Simulation summary

PBEsol run on Ge9Si7 (#6), +2.4% biaxial strain in the (100) plane finished: mean in-plane stress (negative in compression) = 3.895 GPa
PBEsol run on K2Na2OI2 (#139), +1.2% biaxial strain in the (001) plane finished: mean in-plane stress (negative in compression) = 0.352 GPa